First-principles data

bare Mo(110), surface Mo atom (bonded to 10 Mo, and to Si of the adsorbate; 0.1 Å above the adsorbate-free surface's top heavy atom) beside the adsorbed product of the step SiH3(NiPr2) → SiH3* + NiPr2*, coverage 0.89 per nm² / r2SCAN on r2SCAN+rVV10 geometries (remark: the product may have lower forms) / Bader charge of Mo (ground state): 0.09 e / Bader charge of Mo (with the core hole, counting its charge): -0.39 e